compound & symmetry & case & theory & result \\
\hline
KInSe2 & I-4m2 & - & GGA-PBEsol & bulk modulus K 30 GPa \\
AlZr₂ & I4/mcm & with the lattice vectors of Zr₂Si & GGA-PBEsol & lowest optical phonon frequency at Γ (imaginary shown as negative) 89.64 cm⁻¹ \\
AlMoRu & I4mm & - & RPA@r2SCAN & formation energy from the elements -0.37 eV atom⁻¹ \\
MoNbP₃V & R3 & +1.6% (0001) biaxial strain, out-of-plane dimension fixed & GGA-PBEsol & average DOS within approximately ±0.2 eV of the Fermi level 0.501 states/eV per atom; strain energy per atom 8.812 meV/atom; average of the two in-plane principal stresses (tension taken as positive) 6.044 GPa \\